Compound & System & Theory & Remark & Result \\
\hline
Ir(111), with a quarter layer of O in fcc hollows (2×2) & C atom (bonded to 2 C and N, and to Ir of the surface) of intact adsorbed aniline, coverage 0.98 per nm² & r2SCAN ΔSCF on r2SCAN+rVV10 geometries & its lab check passed, but had no case like this; a bond of the surface opens & C 1s XPS peak position on a Fermi-referenced binding-energy scale calibrated with one measured line 285.74 eV \\
clean RuAl(110) surface & C atom (bonded to 2 H, C and Al) of intact adsorbed AlEt3, coverage 1.00 per nm² & PBEsol ΔSCF on r2SCAN+rVV10 geometries & its lab check passed, but had no case like this & C 1s XPS peak position on a Fermi-referenced binding-energy scale calibrated with one measured line 283.54 eV \\
silanol-terminated SiO₂ (α-cristobalite, (101) face) with 4.9 single ≡Si–OH sites per nm² & C atom (in C4H12NSi; bonded to 3 H and Si; one of 2 alike) of the adsorbed product of the step O-H* + SiMe2(NMe2)2 → O-SiMe2(NMe2)* + HNMe2, coverage 0.61 per nm² & r2SCAN ΔSCF on r2SCAN+rVV10 geometries & its lab check passed, but had no case like this; the product may have lower forms & binding energy E_b of the carbon 1s level with respect to the vacuum level of the surface without adsorbates (calibrated to one measured line) 290.07 eV \\
gaseous isobutene & C atom (bonded to 3 H and C; one of 2 alike), isolated molecule & HSE06 ΔSCF on r2SCAN+rVV10 geometries & - & C 1s BE (vs. E_vac, one-point calibration to experiment) 290.71 eV; E_B(C 1s) − E_B(C 1s of C bonded to 4 H in gas-phase CH₄) -0.13 eV \\
Ru(0001) (clean surface) & C atom (bonded to H, N and C, and to Ru of the surface; one of 2 alike) of intact adsorbed pyridine, coverage 0.99 per nm² & RPBE ΔSCF on r2SCAN+rVV10 geometries & its lab check passed, but had no case like this & C 1s XPS peak position on a Fermi-referenced binding-energy scale calibrated with one measured line 285.06 eV \\
hydroxylated (1̄11) face of monoclinic-phase HfO₂ bearing 2.3 terminal and 2.3 bridging OH groups per square nanometer & C atom (in C3H8HfN; bonded to 3 H and C) of the adsorbed product of the step O-H* + (O)2Hf(NEtMe)2* → (O)3Hf(NEtMe)* + HNEtMe (earlier: Hf(NEtMe)4 binds at O-H and loses NEtMe as HNEtMe, then the grafted group loses NEtMe as HNEtMe to another O-H), coverage 0.76 per nm² & HSE06 ΔSCF on r2SCAN+rVV10 geometries & its lab check passed, but had no case like this; the product may have lower forms & binding energy E_b of the carbon 1s level with respect to the vacuum level of the surface without adsorbates (calibrated to one measured line) 290.17 eV \\
amorphous Al2O3 with 7.2 OH per nm² & C atom (in a molecule with no bond to the surface; bonded to H, N and C; one of 2 alike) of intact adsorbed pyrrole, coverage 0.90 per nm² & PBEsol ΔSCF on r2SCAN+rVV10 geometries & one small patch, and a learned potential made the glass; the surface is metastable, as it has a lower form; a bond of the surface opens & binding energy E_b of the carbon 1s level with respect to the vacuum level of the surface without adsorbates (calibrated to one measured line) 289.76 eV \\
Mo(110) (clean surface) & C atom (in C4H10AlO; bonded to 3 H and C; 2.8 Å above the adsorbate-free surface's top heavy atom) of reacted AlMe2(OiPr) (split into C4H10AlO (on Mo) and CH3 (on Mo)), coverage 0.89 per nm² & r2SCAN ΔSCF on r2SCAN+rVV10 geometries & its lab check passed, but had no case like this; other products may be lower & C 1s XPS peak position on a Fermi-referenced binding-energy scale calibrated with one measured line 284.78 eV \\
CoSi₂(111) (bare, Si-Co-Si termination) & C atom (in C2H5; bonded to 3 H and C) of reacted ZnEt2 (split into C2H5Zn (on Co and Si) and C2H5 (on Si)), coverage 0.91 per nm² & RPBE ΔSCF on r2SCAN+rVV10 geometries & its lab check passed, but had no case like this; other products may be lower & C 1s XPS peak position on a Fermi-referenced binding-energy scale calibrated with one measured line 283.92 eV \\
Si(100)-(2×1), with one Cl on each dimer atom & C atom (in C2H4O; bonded to 3 H and C) of reacted MeCHO (inserted into a surface Si-Si bond), coverage 0.85 per nm² & PBEsol ΔSCF on r2SCAN+rVV10 geometries & other products may be lower & binding energy E_b of the carbon 1s level with respect to the vacuum level of the surface without adsorbates (calibrated to one measured line) 289.85 eV \\
β-Si₃N₄(0001) surface with 6.0 NH₂ and 6.0 NH groups per nm² & C atom (in C4H12NSi; bonded to 3 H and N; one of 2 alike) of the adsorbed product of the step N-H* + SiMe2(NMe2)2 → N-SiMe2(NMe2)* + HNMe2, coverage 0.67 per nm² & r2SCAN ΔSCF on r2SCAN+rVV10 geometries & its lab check passed, but had no case like this; the product may have lower forms & binding energy E_b of the carbon 1s level with respect to the vacuum level of the surface without adsorbates (calibrated to one measured line) 290.00 eV \\
(100)-oriented Si₀.₅Ge₀.₅ in the 2×1 dimer reconstruction with one chemisorbed H at every dimer atom & C atom (in C4F6; bonded to 2 F and C, and to Ge of the surface) of reacted hexafluorobutadiene (inserted into a surface Ge-Si bond), coverage 0.82 per nm² & r2SCAN ΔSCF on r2SCAN+rVV10 geometries & its lab check passed, but had no case like this; one random arrangement of the alloy; other products may be lower & binding energy E_b of the carbon 1s level with respect to the vacuum level of the surface without adsorbates (calibrated to one measured line) 293.46 eV \\
gaseous bis(1-dimethylamino-2-methyl-2-propoxo)germanium (Ge(dmamp)2) & C atom (bonded to O and 3 C; C-O 1.41 Å, C-C 1.53 to 1.56 Å), isolated molecule & PBEsol ΔSCF on r2SCAN+rVV10 geometries & - & C 1s BE (vs. E_vac, one-point calibration to experiment) 291.37 eV; E_B(C 1s) − E_B(C 1s of C bonded to 4 H in gas-phase CH₄) 0.53 eV \\
bare AlN(10-10) & C atom (in CF; bonded to F, and to N and Al of the surface) of reacted CF2 (split into CF (on Al and N) and F (on Al)), coverage 1.08 per nm² & r2SCAN ΔSCF on r2SCAN+rVV10 geometries & its lab check passed, but had no case like this; other products may be lower; less sure, as electrons probably drifted into a level that the hole pulls down & binding energy E_b of the carbon 1s level with respect to the vacuum level of the surface without adsorbates (calibrated to one measured line) 291.89 eV \\
clean NiAl(110) surface & C atom (bonded to 3 H and C; one of 2 alike) of intact adsorbed HNEt2, coverage 1.08 per nm² & r2SCAN ΔSCF on r2SCAN+rVV10 geometries & its lab check passed, but had no case like this; the hole is probably overscreened in this small cell & C 1s XPS peak position on a Fermi-referenced binding-energy scale calibrated with one measured line 285.22 eV \\
gaseous tetrakis(diethylamido)hafnium (Hf(NEt2)4) & C atom (bonded to 3 H and C; one of 8 alike), isolated molecule & RPBE ΔSCF on r2SCAN+rVV10 geometries & its lab check passed, but lacked some of these elements & C 1s BE (vs. E_vac, one-point calibration to experiment) 289.91 eV; E_B(C 1s) − E_B(C 1s of C bonded to 4 H in gas-phase CH₄) -0.93 eV \\